- amorphous multicomponent oxide with In, Ga and Zn cations in a mole ratio of 1:2:1, O atom (bonded to 3 In and 1 Ga; 2.78 Å from the defect) at an O vacancy holding two H (charge +2; as one H on metal and a hydroxyl; the missing O was bonded to 2 In, 1 Ga and 1 Zn; nearest metals Zn at 2.0 Å, Ga at 2.1 Å, In at 2.5 Å, In at 2.9 Å and Ga at 3.2 Å): r2SCAN (remark: such values missed their lab check; a learned potential made the glass) C_Q (e²qQ/h) of ¹⁷O 1.90 MHz, EFG tensor asymmetry 0.86
- InGaZnO4 in a low-density amorphous state at 4.75 g/cm³, O atom (bonded to 2 In and 1 Zn; 3.28 Å from the defect) at an O vacancy (charge +2; the missing O was bonded to 2 In and 1 Ga; nearest metals In at 2.1 Å, In at 2.3 Å, Ga at 2.7 Å, Ga at 3.3 Å and Ga at 3.9 Å): r2SCAN (remark: such values missed their lab check; a learned potential made the glass) C_Q (e²qQ/h) of ¹⁷O 5.11 MHz, EFG tensor asymmetry 0.70